Computed values

Cs2Ag3H5 (space group C2/m) by r²SCAN (remark: doubtful) => effective mass of electrons 1.00 m_e
CsNaSe (space group P42/mmc) by mBEEF => effective mass of electrons 0.34 m_e